hybrid DFT (HSE06) gives a C-on-N substitution neighboring a Si-on-B substitution (CN–SiB) in BN (F4̄3m, no. 216) (charge +1, spin 1/2, about C3v symmetry, nucleus: B with 4 N at 1.56 Å, 2.83 Å from the atom with the most spin, mean of 3 alike) (remark: probably depends on the cell's size; in a test radical the isotropic part was over 25% off the all-electron value) an A(¹¹B) principal value (smallest in magnitude) of -4.29 MHz, a middle ¹¹B hyperfine tensor eigenvalue (ordered by magnitude) of -5.12 MHz, a largest-magnitude principal value of the ¹¹B hyperfine tensor of -5.85 MHz and a core spin-polarisation contribution to the ¹¹B Fermi contact term of 0.47 MHz.